[DD-r²SCANH] La2Ti2SiO9 [C2/m], Hf substituting for La (19-fold site), 1 in 4 (remark: doubtful): net spin moment of the cell = 0.001 μB, largest spin moment on one atom = 0.379 μB
[LDA] W3VS7Se [Pm], neutral vacancy on the S sublattice (v_S) (site 4 of 7), supercell of 24 atoms: density of states within about 0.4 eV of the Fermi level = 0.388 states/eV per atom
[SG4] NbAu2 [P6/mmm], Ti atom occupying a Nb lattice site (Ti_Nb), substitution level 1/9: density of states within about 0.4 eV of the Fermi level = 0.349 states/eV per atom
[r²SCAN+D3(BJ)-ATM] TaV2W3 [P4/mmm], Re atom occupying a W lattice site (Re_W) (next to 8 V and 6 W), substitution level 1/12: substitution energy = -0.84 eV
[r²SCAN+D4] FrTlCl3 [Fm-3m], (110)-oriented surface, 7.8 Å thin film: surface energy = 0.18 J/m2
[HISS] LaIr2Al2, (100) film, about 8 Å thick (on the ordered crystal's own axes): theoretical band gap = 0.00 eV
[HSE06+D3(BJ)] PtTe [R-3m], I atom occupying a Te lattice site (I_Te), substitution level 1/26: density of states within about 0.4 eV of the Fermi level = 0.361 states/eV per atom
[r²SCAN+rVV10] Fe11Si5 [Pm-3m], Cu substituting for Si (site 2 of 3), 1 in 10: density of states within about 0.4 eV of the Fermi level = 0.713 states/eV per atom, largest spin moment on one atom = 2.725 μB
[PBEsol] ScAgSn [P-6m2], (11-20) surface, 7.0 Å film: share of 589 nm light that the free film absorbs = 14.41 %, share of 193 nm light that the free film absorbs = 7.994 %
[PBEsol+DMFT] Z-phase TaCrN [P4/nmm]: largest lasting moment of a d shell in the paramagnet = 0.120 μB, largest instantaneous moment of a d shell = 1.871 μB, mass enhancement of the quasiparticles = 1.194
[MS-PBEl] MnB2GeO6 [R-3], Si atom occupying a B lattice site (Si_B), substitution level 1/8: net spin moment of the cell = 19 μB, largest spin moment on one atom = 4.581 μB
[HSE06] Ti3Ni3PtBi4 [Cm]: volume = 20.1 Å³/atom
[r2SCAN] Sr2AgGe2 [C2/m], (001)-oriented surface, 9.8 Å thin film: work function = 3.02 eV
[MACE-MPA-0+D3(BJ) (machine-learned potential)] YSc3In3N7 [Cm], Hg atom occupying an In lattice site (Hg_In) (site 2 of 3), substitution level 1/9: substitution energy = 2.04 eV
[HISS] LaRhNiP2 [P4/nmm]: density of states within about 0.2 eV of the Fermi level = 0.217 states/eV per atom
[r²SCAN-L] pyrochlore In2Ir2O7: density of states within about 0.4 eV of the Fermi level = 0.678 states/eV per atom
[SevenNet-l3i5 (machine-learned potential)] Ta2Nb2MoP5 [P-6m2], neutral Mo self-interstitial (Mo_i), 30-atom host supercell, chemical potentials taken from the elemental phases: formation energy = 5.65 eV
[SevenNet-0 (machine-learned potential)] Sc2Fe3Si [P63/mmc]: volume = 14.1 Å³/atom
[PBEsol] Hg2Zn3Se4Te [R3m], (010)-oriented surface, 8.4 Å thin film: surface energy = 0.24 J/m2
[r²SCAN+D3(BJ)] ZrPtSe2Te2 [P3m1], I atom occupying a Se lattice site (I_Se) (next to 3 Zr), substitution level 1/8: lattice constant a = 3.870 Å, lattice constant c = 12.24 Å, mean distance from the doped site to its 3 nearest neighbours = 2.990 Å, change in volume per atom = 2.933 %
[PBEsol] TiCrC [P-62m], N atom occupying a C lattice site (N_C) (9-fold site), substitution level 1/9: density of states within about 0.4 eV of the Fermi level = 0.704 states/eV per atom, spin polarisation near the Fermi level = -24.49 %, net spin moment of the cell = 7.535 μB, largest spin moment on one atom = 0.794 μB
[HSE06] Mg3ZrAu2 [Pmc21] (remark: doubtful: it includes the strain energy of another functional's geometry): formation energy = -0.44 eV/atom
[HISS] Mg2Rh [Cmcm], (001)-oriented surface, 13.4 Å thin film (remark: doubtful: it includes the strain energy of another functional's geometry): surface energy = 0.83 J/m2
[r2SCAN] CoPt4Ni4 [I4/mmm]: formation energy = -0.07 eV/atom
[r2SCAN] Ag7Cu2 [P-3m1], (10-11)-oriented surface, 9.7 Å thin film: surface energy = 1.03 J/m2
[PBEsol] Co2ZrSi2 [I4/mmm]: density of states within about 0.4 eV of the Fermi level = 0.571 states/eV per atom, shear modulus (Hill average) = 119.7 GPa, Young's modulus (Hill average) = 299.6 GPa, elastic constant C11 = 333.4 GPa, elastic constant C12 = 131.8 GPa, elastic constant C13 = 130.9 GPa
[r2SCAN] Zr4Ru [I4/m], (101)-oriented surface, 12.1 Å thin film: mean distance to the nearest neighbour = 2.701 Å, distance between the film's outermost nuclei = 11.40 Å, shortest distance between two atoms = 2.538 Å
[PET-OMAD-S (machine-learned potential)] Sc3Ir2Cu [P4/mmm], (110) surface, 8.9 Å film: surface energy = 1.59 J/m2
[HSEsol] MgNi2Cu3 [R-3m], (0001) surface, 18.8 Å film: work function = 4.13 eV
[HSE06] Mg5Pt6Al [Immm], (001) surface, 6.2 Å film: density of states within about 0.2 eV of the Fermi level = 0.315 states/eV per atom
[r²SCAN-L] Sr4CaO5 [I4/m]: theoretical smallest direct gap = 3.621 eV
[HSE06] CaTi2O4-type MgAl2O4, S atom occupying an O lattice site (S_O) (next to 4 Al), 2.5% S-doped: lattice constant a = 2.807 Å, lattice constant b = 9.276 Å, lattice constant c = 9.382 Å, mean distance from the doped site to its 4 nearest neighbours = 2.200 Å, change in volume per atom = 2.786 %